HfO8Ti2Zr (space group P422, no. 89), -3% [110] uniaxial strain | DFT (r2SCAN) | energy difference ΔE with respect to the unstrained lattice 6.024 meV atom⁻¹ | uniaxial stress σ (positive in tension) -5.994 GPa
O6Si2Sn (space group C2, no. 5), uniaxially strained by +3% along [100], zero transverse strain | DFT (PBEsol) | energy difference ΔE with respect to the unstrained lattice 2.007 meV atom⁻¹ | uniaxial stress σ (positive in tension) 1.551 GPa
Cu4In3Sn (space group Pmm2, no. 25), +2.4% [001] uniaxial strain | DFT (PBE) (remark: doubtful) | energy difference ΔE with respect to the unstrained lattice 3.105 meV atom⁻¹
Cd3Cu2P10 (space group R3m, no. 160), -1% [1-100] uniaxial strain | PET-OMat-S (machine-learned potential) | energy difference ΔE with respect to the unstrained lattice 0.648 meV atom⁻¹ | uniaxial stress σ (positive in tension) -1.076 GPa
rock salt ClLi, (111) biaxial strain, ε = +2% | DFT (PBEsol) | energy difference ΔE with respect to the unstrained lattice 2.656 meV atom⁻¹ | half-trace of the in-plane stress tensor (compression negative) 1.426 GPa
orthorhombic perovskite BaO3Ti, +1.5% [100] uniaxial strain | MACE-MPA-0 (machine-learned potential) | energy difference ΔE with respect to the unstrained lattice 1.534 meV atom⁻¹ | uniaxial stress σ (positive in tension) 2.443 GPa
Mg2O3Zn (space group C2/m, no. 12), (001)-plane biaxial strain: +1.5%, cell clamped out of plane | MACE-MPA-0 (machine-learned potential) | energy difference ΔE with respect to the unstrained lattice 5.100 meV atom⁻¹ | half-trace of the in-plane stress tensor (compression negative) 5.364 GPa
NaO3Ti2 (space group P-3m1, no. 164), uniaxially strained by -3.6% along [11-20], zero transverse strain | MACE-MPA-0 (machine-learned potential) | energy difference ΔE with respect to the unstrained lattice 9.282 meV atom⁻¹ | uniaxial stress σ (positive in tension) -7.971 GPa